Calculated properties

When cubic RhSbTe [P2_13] is calculated with r²SCAN, the electronic permittivity is 23.30, the lowest optical vibration at Γ is 93 cm⁻¹ and the highest vibration at Γ, with the longitudinal shift is 235 cm⁻¹.

We ran r²SCAN on Heusler Ru2MnGa [Fm-3m] and found that its spin polarisation of the current, negative for the minority spin is 0.0 %, its lowest plasma frequency of any direction is 2.99 eV, its highest plasma frequency of any direction is 2.99 eV, its resistivity times mean free path is 18.6 10⁻¹⁶ Ω m², its resistivity times mean free path, along the best axis is 18.6 10⁻¹⁶ Ω m² and its resistivity times mean free path, along the worst axis is 18.6 10⁻¹⁶ Ω m².

We ran HSE on orthorhombic CaAgSb [Pnma] and found that its calculated band gap is 0.39 eV.

When TmRh4Al [I4/mmm] is calculated with a learned potential, on a structure that the potential relaxed and DFT didn't, the volume by a learned potential, on a structure that it relaxed and DFT didn't is 14.90 Å³ per atom, the formation energy by a learned potential, on a structure that it relaxed and DFT didn't is -0.720 eV per atom and the energy above rivals by a learned potential, on a structure that it relaxed and DFT didn't is 30 meV per atom.

We ran r2SCAN+rVV10 on trigonal AgCdScI6 [P312] and found that its energy of formation is -0.86 eV per atom.

When Na2Zn [Pnma] is calculated with r2SCAN+rVV10, from the optical spectrum, the plasma energy of the free electrons is 4.77 eV.

When rhombohedral Li2Mg2Ga5Al [R3m] is calculated with r²SCAN, the volume is 17.1 Å³ per atom.

When monoclinic SrZnNF [P2/c] is calculated with r²SCAN, the net moment is 0.00 μB per atom.

When trigonal NaSrBiF6 [P3] is calculated with HSE, the volume is 14.1 Å³ per atom.

We ran GGA-PBEsol on tetragonal Na2Sr2Tl [I4/mmm] and found that its density is 3.76 g/cm³ and its states at Fermi level is 0.64 per eV per atom.

When Li5VOF5 [P4/mmm] is calculated with r2SCAN+U, the density is 3.14 g/cm³ and the energy above competing phases is 53 meV/atom.

We ran r2SCAN+rVV10 on monoclinic ZrBr4 (zirconium tetrabromide) [P2_1/c] and found that its volume is 31.0 Å³ per atom.

We ran r2SCAN+rVV10 on cubic PdSiSe [P2_13] and found that its density is 6.70 g/cm³, its energy above competing phases is 165 meV/atom and its cohesive energy is 4.42 eV/atom.

When monoclinic Tl2HgS2 [C2/m] is calculated with HSE, the calculated least direct gap is 1.45 eV and the calculated band gap with spin-orbit coupling is 1.34 eV.

When hexagonal HoPdPb [P-62m] is calculated with r²SCAN, the density is 11.85 g/cm³, the energy above competing phases is -39 meV/atom and the states at Fermi level is 0.36 per eV per atom.

We ran full matrix elements in PBEsol, on HSE06's bands on monoclinic RbKZnPb [P2_1/m] (carriers: electrons) and found that its electron mobility from full matrix elements is 88 cm²/(V s).

When monoclinic Al3PS3 [Pm] is calculated with optB86b-vdW, the energy of formation is -0.98 eV per atom.

We ran HSE on BaAu2TiS4 [I222] and found that its calculated band gap is 1.46 eV.

When InGaHfS5 [P-3m1] is calculated with r2SCAN+rVV10 (remark: or more), the hole mass in the heaviest direction is 50 mₑ.

We ran r2SCAN+rVV10 with independent particles and HSE06's gap, where absorption reaches 1 per μm on Na2SnO2 [P212121] (remark: by direct transitions alone, 0.05 eV above the indirect gap) and found that its photon energy at which absorption reaches 1 per μm is 3.23 eV.

When tetragonal Rh2IrH2 [I4/mmm] is calculated with r²SCAN, the energy of formation is 0.12 eV per atom.

When orthorhombic K2PtSe2 [Immm] is calculated with r²SCAN, the calculated least direct gap is 1.81 eV.

We ran r²SCAN on hexagonal TbCd3 [P6_3/mmc] (remark: 4f levels left out) and found that its calculated band gap is 0.00 eV.

When rhombohedral Ca3O(OH)4 [R-3m] is calculated with r2SCAN+rVV10, the net moment is 0.00 μB per atom.